Calculated properties

Q: What does DD-PBE0 on HSE06 geometries give for interstitial W in diamond cubic Si (space group Fd-3m) (charge +1, spin 1/2, about C3v symmetry, nucleus: Si with 4 Si at 2.35 to 2.36 Å, 4.53 Å from the atom with the most spin, mean of 3 alike) (remark: sensitive to the k-mesh)?
A: The net unpaired spin inside the atomic Voronoi polyhedron is 0.004 electrons.